Simulation summary

With TASK on r2SCAN geometries, we obtain for Be-doped GaAlAs2 (P-4m2, 3.12% of Al sites substituted, 3.4×10²⁰ cm⁻³) (ordered alloy, periodically repeated neutral dopants, lattice constants fixed at the undoped r2SCAN values, no SOC) (remark: the same calculation in HSE06 missed its lab check) an optical effective mass of holes m*_opt of 0.469 m₀ and an ωp (unscreened) of 1.00 eV.

With r2SCAN, we obtain for BP (space group F-43m) doped with Si to 1.3×10²¹ cm⁻³ (3.12% substitution of P) (neutral dopants arranged periodically, fixed undoped r2SCAN cell, without spin-orbit interaction) (remark: the same calculation in HSE06 missed its lab check) an optical effective mass of holes m*_opt of 0.429 m₀ and an ωp (unscreened) of 2.07 eV.

Calculations on CdTe (F-43m) with Sb on 6.25% of the Te sites (9.0×10²⁰ cm⁻³) (periodic array of neutral dopants, at the undoped r2SCAN+rVV10 lattice, no spin-orbit coupling) with HSE06 on r2SCAN geometries (remark: this method missed its lab check; the mass is rough, as the band is strongly mixed) yield an optical effective mass of holes m*_opt of 0.590 m₀ and an ωp (unscreened) of 1.45 eV.

With LAK on r2SCAN geometries, we obtain for InAlP2 (P-4m2) with Be on 6.25% of the Al sites (6.8×10²⁰ cm⁻³) (ordered alloy, periodic array of neutral dopants, at the undoped r2SCAN lattice, no spin-orbit coupling) (remark: the same calculation in HSE06 missed its lab check) an optical effective mass of holes m*_opt of 0.717 m₀ and an ωp (unscreened) of 1.14 eV.

Calculations on R3m γ-InSe with 6.25% As_Se (As concentration 1.1×10²¹ cm⁻³) (layered bulk, q = 0 dopants in a periodic supercell, site adjacent to 3 In on the −z side of its layer, cell fixed at the host r2SCAN+rVV10 lattice, dopant site 3m, spin-orbit coupling not included) with TASK on r2SCAN+rVV10 geometries (remark: the same calculation in HSE06 missed its lab check; another form is close in energy, and other methods may prefer it; the mass is rough, as the band is strongly mixed) yield an optical effective mass of holes m*_opt of 0.696 m₀ and an ωp (unscreened) of 1.45 eV.

Calculations on F-43m AlAs containing 3.4×10²⁰ cm⁻³ of Be_Al defects (1.56% of Al sites) (neutral dopants arranged periodically, fixed undoped r2SCAN cell, without spin-orbit interaction) with TASK on r2SCAN geometries (remark: the same calculation in HSE06 missed its lab check) yield an optical effective mass of holes m*_opt of 0.553 m₀ and an ωp (unscreened) of 0.923 eV.

Calculations on F-43m AlP containing 7.6×10²⁰ cm⁻³ of C_P defects (3.12% of P sites) (neutral dopants arranged periodically, fixed undoped r2SCAN cell, without spin-orbit interaction) with r2SCAN (remark: the same calculation in HSE06 missed its lab check) yield an optical effective mass of holes m*_opt of 0.655 m₀ and an ωp (unscreened) of 1.26 eV.